Simulation summary

Task: estimate the MS1 result for FeSn4 (space group No. 124).
Answer: electronic DOS in a window of about ±0.4 eV centered on the Fermi energy 0.368 states/eV per atom